Calculated properties

HSE06 on r²SCAN geometries predicts that interstitial Ag in amorphous Ta2O5 (charge +2, Fermi level at mid-gap, mean over cells' lowest sites) (remark: not checked against measurements; a learned potential made the glass) has a solution energy (against a free Ag atom) of -0.93 eV.
a collision-limit estimate on r²SCAN-D4//PBE0-D3(BJ) with Lindemann falloff gives the gas-phase reaction CH3C(CH2)CH3 → CH3C(CH2)CH2 + H (remark: not checked against measurements) a log10 of an upper bound on the rate constant in s⁻¹ (300 °C, in 100 Pa of N2) of -14.4.
GGA-PBEsol predicts that Ca/Ti co-substituted wurtzite GaN with cation-site fractions of 8.33% Ca and 8.33% Ti ((0001) film at 0% biaxial strain, one quasi-random Ga40Ca4Ti4N48 cell) (remark: not checked against measurements) has a lattice constant a of 3.242 Å and a lattice constant c of 5.210 Å.
LAK on r²SCAN geometries gives an O atom (bonded to 2 Ga and 1 Zn; 2.73 Å from the defect) at an O vacancy holding one H (charge -1; as H on metal; the missing O was bonded to 2 Ga and 1 Zn; nearest metals Ga at 1.2 Å, Ga at 1.8 Å, Zn at 2.1 Å, Ga at 3.4 Å and Ga at 3.7 Å) in amorphous Ga-Zn oxide (Ga:Zn = 1:1) (remark: such values missed their lab check; a learned potential made the glass; metals trap two of the electrons) a quadrupole coupling C_Q of ¹⁷O of 4.88 MHz.
r2SCAN meta-GGA predicts that wurtzite-type AlN containing O at 6.25% of anion sites and charge-balancing cation vacancies at 2.08% of cation sites ((0001) film at +2% biaxial strain, Al47N45O3 cell, uniform polarization reversal through the layered hexagonal structure) has a spontaneous polarization (half the charge switched along c) of 121.3 μC/cm².
RPBE//rev-vdW-DF2 gives the reaction Co(Me-amd)2* → Co(CH3NC(CH3)NCH2)(Me-amd)* + H* on Co/Si-terminated CoSi(100) precovered with 2.6 Me-amd per nm² (1.56 nm² cell, Me-amd: N,N'-dimethylacetamidinate) (remark: the surface itself rearranges; the layer rearranges into a higher form than its reference, and a lower one may exist; the clean surface was searched harder than the layer; it binds differently on the clean surface) an energy of the transition state less that on the clean surface, both relative to the gas of 5.51 eV.
PBEsol on HSE06 geometries predicts that substitutional Sc on the Ge site (Sc_Ge) in tetragonal germanium dioxide (charge 0, spin 1/2, about Cs symmetry, nucleus: O with 2 Ge at 1.95 to 1.97 Å and 1 Sc at 2.16 Å, with the most spin) has an isotropic ¹⁷O hyperfine coupling a of -13.2 MHz, an axial ¹⁷O hyperfine coupling b (A∥ = a + 2b) of -47.7 MHz, a quadrupole coupling eQVzz/h of ¹⁷O of -0.92 MHz and a net spin on the atom (in its Voronoi cell) of 0.321 electrons.
RPBE predicts that selenium grain-boundary diffusion along the CSL Σ5 (210)[001] symmetric tilt boundary in face-centred cubic silver (remark: the same calculation in r2SCAN missed its lab check) has a segregation energy from its most stable site in bulk Ag (negative if bound) of -0.35 eV.